Computed values

| Formula | Symmetry | Case | Theory | Remark | Result |
|---|---|---|---|---|---|
| ScAu2Si(0 0 1) surface | Cmcm, no. 63 | 10.4 Å thick film | PET-MAD-S 1.6 (machine-learned potential) | - | surface energy 1.62 J/m2 |
| Sn4Se5 | I4/m, no. 87 | - | MACE-MPA-0 (machine-learned potential) | - | elastic constant C44 10.92 GPa; highest zone-centre vibration of the computed cell 128.1 cm⁻¹; Poisson's ratio (Hill average) 0.299; longitudinal speed of sound in a polycrystal 3.196 km/s; transverse speed of sound in a polycrystal 1.711 km/s; elastic Debye temperature 187.7 K |
| CaAgTl2Al | F222, no. 22 | - | r2SCAN | - | volume 24.8 Å³/atom |
| TiSiO4 (titanium orthosilicate) | P-421m, no. 113 | (0 0 1) slab, 5.7 Å thick film | revTPSS | - | ionization potential 7.58 eV |
| Cu3P2O8 | R3, no. 146 | - | HSE06 | not the ground state; doubtful | calculated widest gap near the Fermi level 3.373 eV |
| Ni4ZnO5(0 0 1) surface | Immm, no. 71 | 21.9 Å thick film | HSEsol | not the ground state; doubtful: this k-mesh is coarse for a metal | ionization potential 5.20 eV |
| CsK2Cu3Sb2 | R-3m | neutral Sb vacancy, 32-atom cell | HSE06 | - | calculated widest gap near the Fermi level 1.197 eV; calculated gap between filled and empty levels 0.000 eV; largest spin moment on one atom 0.028 μB |
| ordered CuSe0.5S0.5 | P21, no. 4 | - | PBEsol | - | density of states within about 0.4 eV of the Fermi level 0.209 states/eV per atom |
| Mo3Pd2N | P4132 | - | optB88-vdW | doubtful: it includes the strain energy of another functional's geometry | formation energy -0.28 eV/atom |
| Y3Sc2AlN6(0 1 0) surface | C2/m, no. 12 | 14.7 Å thick film | SG4 | - | electron affinity 2.43 eV |
| ordered Mo0.5W0.5Rh3Al2 | I4/mmm, no. 139 | - | r²SCAN+SOC | - | calculated band gap 0.00 eV |
| Cd6S2Se3Te(10-10) surface | P31m, no. 157 | 6.4 Å thick film | r2SCAN | - | electron affinity 3.77 eV |